Computed values

crystal & system & theory & remark & result \\
\hline
dissociation of adsorbed ScI$_2$ to adsorbed ScI and I on Sc/Si-terminated ScSi(010) (unit cell with c < a < b) & - & r²SCAN+rVV10//rev-vdW-DF2 & this method puts whole depositions too far uphill & reaction energy with each species adsorbed separately 0.66 eV \\
surface reaction SiH$_2$I$_2$* → SiH$_2$I* + I* over CoSi(100) (Co/Si termination) at an iPr-amd coverage of 1.3 per nm² & 1.56 nm² cell, iPr-amd: N,N'-diisopropylacetamidinate & optB88-vdW//rev-vdW-DF2 & not checked against measurements & reaction energy with each species adsorbed separately -0.93 eV \\
diamond(111) fully capped with H (one H per top C, 1.0 ML) & etch step (*C)2CH2 → the surface without it + CH2(g) (CH2 leaving; once the site has reacted with 1 H2), supercell cross-section 0.88 nm² & r²SCAN+rVV10 & not checked against measurements; the path was followed in a higher electronic state & reaction energy to the adsorbed final state, before desorption 3.52 eV \\
reaction Zr(CH3O)(MeCp)2(CH3)* + H* → Zr(CH3O)(MeCp)(CH3)* + MeCpH* on Al-terminated D023-ZrAl3(110) & MeCpH: 1-methylcyclopentadiene & rev-vdW-DF2 & this method puts whole depositions too far uphill & reaction energy with each species adsorbed separately -0.41 eV \\
the reaction Rh(CH2CHCH2)* → Rh(CH2CHCH)* + H* on Rh(100) & - & RPBE//rev-vdW-DF2 & this method puts whole depositions too far uphill & reaction energy with each species adsorbed separately -0.07 eV \\
(101) surface of α-cristobalite SiO$_2$ with 4.9 Q³ silanols per nm² & reaction O-SiMe(NMe2)2* + H2O → O-SiMe(NMe2)(OH)* + HNMe2 (co-reactant's ligand exchange; following O-H* + SiMe(NMe2)3 → O-SiMe(NMe2)2* + HNMe2; the grafted Si is bonded to one O of the surface), slab area 1.63 nm² per cell & r²SCAN+rVV10 & not checked against measurements; the by-product is still bonded & reaction energy from isolated reactants to adsorbed products (before desorption) 0.06 eV \\
the reaction cyclo[CH(SiH)CHCHCHCH]* → cyclo[CH(Si)CHCHCHCH]* + H* on Mo/Si-terminated tetragonal MoSi2(110) & - & r²SCAN+rVV10//rev-vdW-DF2 & not checked against measurements & reaction energy with each species adsorbed separately 0.40 eV \\
clean Ni(111) surface & etch step ClF3(g) → Cl (on 3 Ni) + 3 F (each on 3 Ni) (ClF3 breaking its Cl-F bond), 0.83 nm^2 surface supercell & r²SCAN+rVV10 & not checked against measurements & energy of the product relative to the separated reactants -10.41 eV \\
β-Si3N4(0001) with 6.0 NH2 and 6.0 NH per nm² & reaction N-H* + TaCl5 → N-TaCl4* + HCl (first ligand exchange), 1.50 nm² cell & RPBE//r²SCAN+rVV10 & not checked against measurements; other bonds change too & net reaction energy including product desorption, from separated reactants to separated products 0.01 eV \\
clean La$_2$O$_3$(0001) (hexagonal polymorph) & etch step COF2(g) → COF (on 1 La and 1 O) + F (on 3 La), with the surface's La-O formed (COF2 breaking its C-F bond), supercell cross-section 1.20 nm² & rev-vdW-DF2//r²SCAN+rVV10 & not checked against measurements & energy change on forming the product from the separated reactants -2.36 eV \\
a-GeSe$_2$ & reaction Se-Se + H2 → Se-H + H-Se of one molecule with one Se-Se bond, at one typical 2.34 Å bond, attacked Se bonded to 1 Se and 1 Ge, leaving Se bonded to 1 Se and 1 Ge at 102° to the bond & PBE0-D3(BJ) on r²SCAN+rVV10 geometries & the same calculation in r2SCAN+rVV10 missed its lab check on reaction energies; a learned potential made the glass & ΔE$_{rxn}$ (vs. free molecule + empty glass, negative = favourable) 0.05 eV \\
CH$_2$CH* → CH$_2$* + CH* on Si/Ti-terminated Ti$_5$Si$_3$(0001) & - & r²SCAN+rVV10//rev-vdW-DF2 & not checked against measurements; run without spin, with rev-vdW-DF2's change with spin added; the program warned about an electronic state & reaction energy with each species adsorbed separately -0.51 eV \\
CH$_2$NC* → CH$_2$* + CN* on Si-terminated Mo$_5$Si$_3$(110) & - & r²SCAN+rVV10//rev-vdW-DF2 & not checked against measurements & reaction energy with each species adsorbed separately -0.66 eV \\
elementary step AlHCl* → AlCl* + H* on the Al/Cu-terminated θ-CuAl$_2$(101) surface & - & r²SCAN+rVV10//rev-vdW-DF2 & this method puts whole depositions too far uphill & reaction energy with each species adsorbed separately -0.32 eV \\
reaction AlCpCl2* → AlCpCl* + Cl* on Al/Cu-terminated η2-CuAl(001) (axes b < c < a) & - & rev-vdW-DF2 & this method puts whole depositions too far uphill & reaction energy with each species adsorbed separately 0.40 eV \\
reaction Al(CH$_3$)$_3$* → Al(CH$_3$)$_2$* + CH$_3$* on the Al/Rh termination of RhAl(110) precovered by PF$_3$ at 3.0 per nm² & cell cross-section 1.01 nm^2 & RPBE//rev-vdW-DF2 & this method puts whole depositions too far uphill; a bond is so stretched that an adsorbate may be little more than its pieces; an adsorbed state may be short-lived & reaction energy with each species adsorbed separately -0.69 eV \\